Calculated properties

Task: estimate the r2SCAN+U result for the iron molybdenum oxide Fe2MoO6 [#60].
Answer: minimum optical phonon frequency at q = 0 -33 cm⁻¹

Task: estimate the r2SCAN+rVV10 result for Pb7Sb2F20 [#12].
Answer: minimum optical phonon frequency at q = 0 23 cm⁻¹, highest zone-centre phonon wavenumber with the longitudinal-optical (LO) correction 534 cm⁻¹ and cross-plane static permittivity εs 21.04

Task: estimate the r2SCAN+rVV10 result for the strontium protactinium phosphide Sr2PaP3 [#12].
Answer: minimum optical phonon frequency at q = 0 42 cm⁻¹, highest zone-centre phonon wavenumber with the longitudinal-optical (LO) correction 321 cm⁻¹ and mean polar phonon frequency 59 cm⁻¹

Task: estimate the r2SCAN+U result for the zirconium vanadium oxide Zr11VO24 [#1].
Answer: minimum optical phonon frequency at q = 0 94 cm⁻¹

Task: estimate the DFT-r2SCAN result for CaOs2O6 [P-31m].
Answer: minimum optical phonon frequency at q = 0 131 cm⁻¹